{"formula": "PbSbAsO6 (11-20) surface", "sg": "P312, trigonal", "case": "5.2 Å film", "xc": "GGA-PBE", "EA [eV]": 4.00}
{"formula": "calcium magnesium silicide (001) surface", "sg": "Pnma, orthorhombic", "case": "16.5 Å film", "xc": "LDA", "EA [eV]": 2.71}
{"formula": "HfNbO4 (100) surface", "sg": "Pmmn, orthorhombic", "case": "7.1 Å film", "xc": "r2SCAN+SOC", "EA [eV]": 3.09}
{"formula": "rock salt lithium chloride (110) surface", "sg": "Fm-3m, cubic", "case": "3.6 Å film", "xc": "GGA-PBE", "EA [eV]": 1.83}
{"formula": "cadmium(II) selenide", "case": "(10-10)-oriented slab, about 8 Å thick", "xc": "SCAN", "EA [eV]": 4.35}
{"formula": "3R-molybdenum(IV) sulfide", "case": "two-dimensional crystal, 1 layer", "xc": "HSE06@PBE", "EA [eV]": 3.81, "lab value": "MoS2 (P63/mmc): electron affinity 4 eV"}
{"formula": "MoSSe", "sg": "P-3m1, trigonal", "case": "two-dimensional crystal, 1 layer", "xc": "optB88-vdW", "remark": "doubtful", "EA [eV]": 4.58}
{"formula": "B4N3P", "sg": "Cm", "case": "(010) surface, 3.9 Å film", "xc": "GGA-PBEsol", "EA [eV]": 4.97}